DFT results

| formula | space group | case | method | remark | result |
|---|---|---|---|---|---|
| MgTa2N3 | P63/mcm | (11-20) surface | r2SCAN meta-GGA | - | work function Φ 3.46 eV |
| LiPdSb | P63/mmc, No. 194 | - | Eliashberg theory (on r2SCAN's linear response, with PBEsol's spin-orbit correction) | - | Sommerfeld coefficient γ (r2SCAN, SOC-corrected where applicable) 4.24 mJ/(mol K²); superconducting transition temperature from anisotropic Eliashberg theory in r2SCAN, including any correction for spin-orbit coupling 3.1 K; electron-phonon mass enhancement parameter λ 0.79; Tc from the isotropic Eliashberg equations using r2SCAN with any SOC correction applied 2.9 K; spread of the SC gap Δ(k) over the FS (r2SCAN, incl. any SOC correction) 60 %; clean-limit London penetration depth (r2SCAN, with any spin-orbit correction) 45 nm |
| Ni3Rh8 | C2/m, No. 12 | - | Meep, on r2SCAN | - | extinction ratio of the wire-grid polariser at a wavelength of 193 nm 9.6 dB; optical transmission through the wire-grid polarizer (WGP) at 193 nm 26 % |
| BiNb3SbTe5 | Fmm2 | temperature: 600, bands: hse06, carriers: holes, doping: 19 | strained cells' levels (r2SCAN, without spin-orbit coupling) | - | hole deformation potential 1.2 eV |
| CsAsOF2 | P212121 | (100) surface | r2SCAN meta-GGA | - | ionization potential 5.33 eV |
| Ba3PbTe4 | Pmmm, No. 47 | - | HSE06 hybrid DFT | - | calculated direct gap Eg^dir 2.21 eV |
| Rb6Ag3O2 | P321, No. 150 | - | r2SCAN+rVV10 | - | mass per unit volume 4.35 g/cm³; cohesive energy of the solid 2.33 eV per atom; total density of states (TDOS) at EF 0.219 per eV per atom |
| InGaS2 | Pnma | temperature: 300 | r2SCAN+rVV10 | - | r2SCAN-BTE phonon thermal conductivity at room temperature, maximised over all directions 10.02 W m-1 K-1; isotopically pure average lattice thermal conductivity at room temperature (r2SCAN, BTE) 5.97 W m-1 K-1; four-phonon scattering fraction for heat-carrying modes at room temperature from the Boltzmann transport equation with r2SCAN 7.0 %; mean free path above which phonons carry half of the heat at room temperature (Boltzmann transport, r²SCAN) 88.1 nm; lattice thermal conductivity along the a axis at room temperature from the Boltzmann transport equation with r2SCAN 2.79 W m-1 K-1; lattice thermal cond. κ_latt ∥ b (T = 300 K, r2SCAN, Boltzmann eq.) 10.02 W m-1 K-1 |
| Sc4In2O9 | P-3c1, No. 165 | wavelength: 213, thickness: 1200, diameter: 40, bias: 3, gap: HSE06, bands: semilocal | AMSET (on r2SCAN's bands) | - | electron mobility in the photodiode 166.9 cm²/(V s); μp in the photodiode 6.0 cm²/(V s) |
| Er2HfS5 | C2/m | - | HSE06 hybrid DFT | 4f levels left out | calculated band gap 2.15 eV |
| Ni7GeO12 | P1, No. 1 | - | r2SCAN+U | - | bulk modulus K 214 GPa |
| Ti4Ru3 | I4/mmm | - | r2SCAN, from the Fermi surface | - | mean intraband plasma frequency 3.94 eV |